First-principles data

r²SCAN predicts that AgCu2Cl4 (space group P-42m) has a density of states within about 0.4 eV of the Fermi level of 0.639 states/eV per atom, a spin polarisation near the Fermi level of -61.24 % and a largest spin moment on one atom of 0.339 μB.

GGA-PBEsol predicts that a neutral Sc-on-Pt antisite (5-fold site) in Sc2Pt3CuSi4 (space group P-4m2) (40-atom cell) has a density of states within about 0.4 eV of the Fermi level of 0.447 states/eV per atom.

r²SCAN predicts that the $\mathrm{Pd_{Al}}^{0}$ defect in orthorhombic Pt$_{2}$Pd$_{5}$Al (space group Pbam, orthorhombic) (32-atom cell) has a density of states within about 0.4 eV of the Fermi level of 1.104 states/eV per atom.

MS-B86bl gives the $\mathrm{Xe_{i}}^{0}$ defect in tetragonal Sr$_{2}$Cu$_{4}$GaSn$_{3}$ (space group P$\bar{4}$m2, tetragonal) (30-atom cell) a density of states within about 0.4 eV of the Fermi level of 0.349 states/eV per atom.

GGA-PBEsol gives tetragonal Fe$_{13}$Co$_{2}$Pt (space group P4/mmm, tetragonal) an elastic constant C13 of 164.7 GPa, an elastic constant C33 of 285.4 GPa, an elastic constant C44 of 132.4 GPa, a largest spin moment on one atom of 2.607 μB and a Poisson's ratio (Hill average) of 0.298.

GGA-PBEsol predicts that the (100) surface of Th2NSbO (space group I-4m2) (6.0 Å film) has a surface energy of 1.42 J/m2.

HSEsol gives orthorhombic Zr$_{4}$AgAu$_{3}$Zn$_{8}$ (space group Imm2, orthorhombic) (remark: doubtful: it includes the strain energy of another functional's geometry) an energy of mixing from ZrAuZn2 and ZrAgZn2 in the Cmcm structure of 1.275 meV/atom.

HISS predicts that the (001) surface of Mg4Co (space group C2/c) (15.6 Å film) (remark: doubtful) has a work function of 3.30 eV.